formula & space group & method & density of states within about 0.2 eV of the Fermi level [states/eV per atom] \\
\hline
Hf4ZrC2N3 & Imm2 & DFT-PBE & 0.268 \\